Computed values

compound	symmetry	theory	formation enthalpy [eV/atom]
Bi2La4PSe	P2/m	r2SCAN+rVV10	-1.67